Calculated properties

Formula & Symmetry & Method & Remark & Energy of mixing from PtTeSe4 and PtTeS4 in the C2/m structure [meV/atom] \\
\hline
PtTeSeS₃ & #2 & LDA & doubtful: it includes the strain energy of another functional's geometry & -2.070 \\